Calculated properties

With r2SCAN+U shifted to the HSE06 gap, we obtain for the bismuth nickel oxide BiNiO4 (space group I4_1md, No. 109) a calculated onset energy in excess of the band gap Eg of 0.32 eV, an optical absorption edge at 10 μm⁻¹ (direct transitions only) of 1.53 eV, a coefficient of direct absorption for 589 nm light of 54 per μm and an ideal PCE at 0.5 μm absorber thickness (direct transitions only) of 23.4 %.
With r2SCAN, we obtain for the La-Sc compound La3Sc (space group I4/mmm, No. 139) an optical dielectric constant (real part, 633 nm) of -16 and an imaginary relative permittivity (2nk) at 633 nm of 23.